Calculated properties

crystal; system; functional; remark; lower bound on log10(r_uptake on Ru(0001) / r_uptake on SiO2) at 150 °C; lower bound on log10(r_uptake on Ru(0001) / r_uptake on SiO2) at 250 °C; lower bound on log10(r_uptake on Ru(0001) / r_uptake on SiO2) at 350 °C; log10(uptake rate on Ru(0001) / uptake rate on SiO2) at 150 °C, upper limit; log10(uptake rate on Ru(0001) / uptake rate on SiO2) at 250 °C, upper limit; log10(uptake rate on Ru(0001) / uptake rate on SiO2) at 350 °C, upper limit
bare Ru(0001) versus amorphous SiO2 with 4.1 OH per nm²; "initial uptake of RuO4 after the inhibitor iodoethane (100 Pa; a full layer wherever it stays), precursor at 10 Pa"; transition-state theory on r2SCAN+rVV10 (no better than guessing on published processes); "this method missed its lab check on sticking probabilities; first steps on ideal surfaces, not a film's selectivity; one patch of a glass that a learned potential made; the limits are for a further step that takes 1 s or no time; the slab has a lower form; this approach missed its lab check on selectivity; uptake on Ru(0001) may be too high"; 11.3; 10.0; 9.1; 23.4; 22.0; 21.1